DFT results

- amorphous SiO2 with 4.1 F per nm², etch step (*O)2SiF2 + CF3(g) → (*O)SiF2• + *OCF3 (CF3• breaking the Si-O back bond, from the O side), at a site with one Si that starts bonded to F at 1.56, F at 1.58, O at 1.60 and O at 1.61 Å, whose 1.61 Å bond breaks, 1.45 nm² cell: RPBE//r2SCAN+rVV10 (remark: r2SCAN+rVV10 missed its lab check on barriers; a lower path may exist; one patch of a glass that a learned potential made; one site of one small amorphous model; semilocal DFT tends to lower or remove radicals' barriers; the surface is metastable, as it has a lower form) activation barrier (from the adsorbed state) 2.16 eV, transition-state energy (relative to the separated reactants) 2.54 eV, reverse barrier 0.25 eV, overall barrier (largest rise from any state to a later one) 2.54 eV